| Formula | Symmetry | System | Method | WF [eV] |
|---|---|---|---|---|
| (11-26)-oriented Fe7Co surface | R-3m, #166 | - | DFT (r2SCAN) | 4.04 |
| (10-10)-oriented Na5Au10Ga16 surface | P6_3/m, #176 | - | DFT (r2SCAN) | 3.80 |
| (10-12)-oriented DyAl2Ge2 surface | P-3m1, #164 | - | DFT (r2SCAN) | 4.19 |
| (102)-oriented Pt2Cu surface | Pnma, #62 | - | DFT (r2SCAN) | 5.27 |
| (001)-oriented TbS2 surface | P4/nmm, #129 | - | r2SCAN+rVV10 | 5.50 |
| (010)-oriented LiMg3Ga3 surface | Cmcm, #63 | - | DFT (r2SCAN) | 3.57 |
| (2-1-12)-oriented Pt7Au2 surface | P-31m, #162 | - | r2SCAN+rVV10 | 5.49 |
| (301)-oriented Ta8Mn surface | I4/mmm, #139 | non-spin-polarized | DFT (r2SCAN) | 4.74 |
| (111)-oriented CaMg4Au2 surface | P4_2/mnm, #136 | - | DFT (r2SCAN) | 3.34 |
| (10-10)-oriented WRu3 surface | P6_3/mmc, #194 | - | r2SCAN+rVV10 | 4.86 |
| (010)-oriented TmCo2Ga3 surface | Cmcm, #63 | - | DFT (r2SCAN) | 4.20 |
| (11-2)-oriented Ba3Zn2Sb4 surface | C2/m, #12 | - | r2SCAN+rVV10 | 3.73 |